Calculated properties

Task: estimate the r2SCAN result for 193Ir Mössbauer spectroscopy of Ir<sub>6</sub>CrW in P-6m2.
Answer: site-averaged isomer shift δ<sub>IS</sub> (rel. to Ir metal) 0.49 mm/s

Task: estimate the r2SCAN result for 193Ir Mössbauer spectroscopy of Ga<sub>4</sub>Ir<sub>2</sub>ScY in Amm2.
Answer: site-averaged isomer shift δ<sub>IS</sub> (rel. to Ir metal) 0.53 mm/s

Q: What does r2SCAN give for the 193Ir Mössbauer spectrum of Ti2NiIr2CuGa2 in P-4m2?
A: The site-averaged isomer shift δ<sub>IS</sub> (rel. to Ir metal) is 0.99 mm/s.

Task: estimate the r2SCAN result for 193Ir Mössbauer spectroscopy of Ir<sub>5</sub>W<sub>3</sub> in Cmmm.
Answer: site-averaged isomer shift δ<sub>IS</sub> (rel. to Ir metal) 0.53 mm/s

Q: What does r2SCAN give for the 193Ir Mössbauer spectrum of Rh4Ir3Cu in C2/m?
A: The site-averaged isomer shift δ<sub>IS</sub> (rel. to Ir metal) is 0.59 mm/s.

Q: What does r2SCAN give for the 193Ir Mössbauer spectrum of HfMoIr6 in P4/mmm?
A: The site-averaged isomer shift δ<sub>IS</sub> (rel. to Ir metal) is 0.52 mm/s.

Task: estimate the r2SCAN result for 193Ir Mössbauer spectroscopy of CuIr<sub>6</sub>Ti<sub>5</sub> in Immm.
Answer: site-averaged isomer shift δ<sub>IS</sub> (rel. to Ir metal) 1.13 mm/s

Task: estimate the r2SCAN result for 193Ir Mössbauer spectroscopy of Ir<sub>2</sub>Zr<sub>3</sub>Hf in Pmc2<sub>1</sub>.
Answer: site-averaged isomer shift δ<sub>IS</sub> (rel. to Ir metal) 2.41 mm/s

Task: estimate the r2SCAN result for 193Ir Mössbauer spectroscopy of Ga<sub>8</sub>Ir<sub>3</sub>Sr<sub>3</sub> in Immm.
Answer: site-averaged isomer shift δ<sub>IS</sub> (rel. to Ir metal) -0.34 mm/s

Q: What does r2SCAN give for 193Ir Mössbauer spectroscopy of Ir<sub>5</sub>NbZr<sub>6</sub> in Cmmm?
A: The site-averaged isomer shift δ<sub>IS</sub> (rel. to Ir metal) is 1.53 mm/s.

Task: estimate the r2SCAN result for the 193Ir Mössbauer spectrum of FeIr in Cm.
Answer: site-averaged isomer shift δ<sub>IS</sub> (rel. to Ir metal) 0.59 mm/s

Task: estimate the r2SCAN result for 193Ir Mössbauer spectroscopy of ZnIr<sub>2</sub>Ni in Cm.
Answer: site-averaged isomer shift δ<sub>IS</sub> (rel. to Ir metal) 0.33 mm/s

Task: estimate the r2SCAN result for the 193Ir Mössbauer spectrum of Rh3Ir4Pt2 in C2/m.
Answer: site-averaged isomer shift δ<sub>IS</sub> (rel. to Ir metal) 0.22 mm/s

Q: What does r2SCAN give for 193Ir Mössbauer spectroscopy of Ir<sub>9</sub>Y<sub>2</sub>Ca in R-3m?
A: The site-averaged isomer shift δ<sub>IS</sub> (rel. to Ir metal) is 0.92 mm/s.

Task: estimate the r2SCAN result for the 193Ir Mössbauer spectrum of Y4Ir3Ga16 in P4/mmm.
Answer: site-averaged isomer shift δ<sub>IS</sub> (rel. to Ir metal) -0.18 mm/s

Task: estimate the r2SCAN result for 193Ir Mössbauer spectroscopy of Ir<sub>3</sub>MgSc<sub>4</sub> in R-3m.
Answer: site-averaged isomer shift δ<sub>IS</sub> (rel. to Ir metal) 1.50 mm/s

Task: estimate the r2SCAN result for 193Ir Mössbauer spectroscopy of Ir<sub>4</sub>Sr<sub>3</sub>Ge<sub>4</sub> in Immm.
Answer: site-averaged isomer shift δ<sub>IS</sub> (rel. to Ir metal) 0.22 mm/s

Task: estimate the r2SCAN result for 193Ir Mössbauer spectroscopy of Ir<sub>6</sub>TiZr<sub>5</sub> in C2/m.
Answer: site-averaged isomer shift δ<sub>IS</sub> (rel. to Ir metal) 1.61 mm/s

Task: estimate the r2SCAN result for 193Ir Mössbauer spectroscopy of Ir<sub>3</sub>RhCr<sub>4</sub> in Pmma.
Answer: site-averaged isomer shift δ<sub>IS</sub> (rel. to Ir metal) 1.18 mm/s

Task: estimate the r2SCAN result for 193Ir Mössbauer spectroscopy of AuIr<sub>3</sub>Y<sub>2</sub>Ge<sub>4</sub> in P-4m2.
Answer: site-averaged isomer shift δ<sub>IS</sub> (rel. to Ir metal) 0.26 mm/s

Task: estimate the r2SCAN result for 193Ir Mössbauer spectroscopy of Sn<sub>5</sub>In<sub>2</sub>Ir<sub>5</sub> in I4mm.
Answer: site-averaged isomer shift δ<sub>IS</sub> (rel. to Ir metal) -0.81 mm/s

Q: What does r2SCAN give for 193Ir Mössbauer spectroscopy of CuIr<sub>8</sub>Y<sub>3</sub> in R3m?
A: The site-averaged isomer shift δ<sub>IS</sub> (rel. to Ir metal) is 1.10 mm/s.

Task: estimate the r2SCAN result for 193Ir Mössbauer spectroscopy of Ir<sub>2</sub>LaGeAs in P4/nmm.
Answer: site-averaged isomer shift δ<sub>IS</sub> (rel. to Ir metal) -0.13 mm/s

Q: What does r2SCAN give for the 193Ir Mössbauer spectrum of La2ScIr4Ge3 in P-4m2?
A: The site-averaged isomer shift δ<sub>IS</sub> (rel. to Ir metal) is 0.39 mm/s.